GGA-PBEsol predicts that AlGa₂P₂Sb (Cm, #8) has a m_e* of 0.24 m0.
GGA-PBEsol predicts that AlGa₃SiO₈ (Cm, #8) has a m_e* of 0.33 m0.
GGA-PBEsol predicts that Ba₂MgB₂S₆ (C2/m, #12) has a m_e* of 0.65 m0.
r²SCAN predicts that Mg₂Pb₂SSe₃ (P3m1, #156) has a m_e* of 0.45 m0.
HLE17 gives KIrSe₂ (R-3m, #166) a m_e* of 0.43 m0.
r²SCAN predicts that Sc₂ZnO₄ (R3m, #160) has a m_e* of 0.80 m0.
r²SCAN+rVV10 predicts that Sn₂PbGeSe₂Te₂ (Pm, #6) (remark: doubtful) has a m_e* of 0.27 m0.
TASK gives InGaAl₂Sb₄ (P-4m2, #115) a m_e* of 0.14 m0.
HSE06 gives Cd₂Zn₂Se₃Te (R3m, #160) a m_e* of 0.12 m0.
LDA gives CsRbSn₂O₃ (R-3m, #166) a m_e* of 0.29 m0.
r²SCAN+D3(BJ) predicts that Bi₄TeSe₅ (Cm, #8) has a m_e* of 0.15 m0.
HISS+SOC predicts that Sr₄SeTeS₂ (Cmmm, #65) (remark: doubtful) has a m_e* of 0.37 m0.
r²SCAN+rVV10 predicts that HfTiPtS₆ (P3m1, #156) has a m_e* of 0.95 m0.
r²SCAN gives Ca₂La₂CuAgP₄ (Cm, #8) (remark: doubtful) a m_e* of 0.60 m0.
MS-PBEl predicts that ZnGaAlSO₃ (P1, #1) has a m_e* of 0.31 m0.
r²SCAN+D3(BJ) predicts that In5GaSe3S3 (P3m1) has a m_e* of 0.16 m0.
r²SCAN gives SrB₂SiO₆ (R-3, #148) a m_e* of 1.93 m0.
r²SCAN+D3(BJ) gives MgAgGaSe₂S (P1, #1) a m_e* of 0.17 m0.
N12 gives Ir2SbAsSe2 (P21) a m_e* of 0.40 m0.
OFR2 predicts that SrPtH4 (Immm) has a m_e* of 0.29 m0.
rMS-RPBEl predicts that Be₂PN₃ (Cmc2₁, #36) has a m_e* of 0.57 m0.
MGGAC predicts that Ca₂Al₂S₂Se₃ (P-3m1, #164) has a m_e* of 0.28 m0.
SCAN+rVV10 predicts that Sr₂AlNbO₆ (P4/mmm, #123) has a m_e* of 0.43 m0.
MGGAC gives MgHgSi2As3P (P1) a m_e* of 0.27 m0.
HSE06 predicts that HgZnSeTe (P3m1, #156) (remark: doubtful: the gap is so narrow that the bands may be inverted) has a m_e* of 0.04 m0.
optPBE-vdW gives MgCdZnTe₃ (Imm2, #44) a m_e* of 0.10 m0.
HSE06 predicts that Mg4VO5 (I4/m) (remark: not the ground state) has a m_e* of 0.36 m0.
r²SCAN predicts that MgCd₃SeTe₃ (P3m1, #156) has a m_e* of 0.14 m0.
r²SCAN-L gives Zn₅STe₄ (R3m, #160) a m_e* of 0.15 m0.
GGA-PBEsol gives BaLaCuS₂Te (Cmcm, #63) a m_e* of 0.76 m0.
BEEF-vdW gives Hf₄ZrS₆Se₄ (P3m1, #156) a m_e* of 0.65 m0.
r²SCAN+D3(BJ)-ATM gives Rb₂NaZrOF₅ (I4mm, #107) (remark: doubtful) a m_e* of 6.05 m0.